DFT results

formula  system  functional  average N–W bond length over 2 bonds to the defect N [Å]
2H-WS2  defect pair of tungsten-site niobium and sulfur-site nitrogen, 2H phase, experimental lattice parameters, 0 charge state, Cs symmetry  DFT (PBEsol)  1.986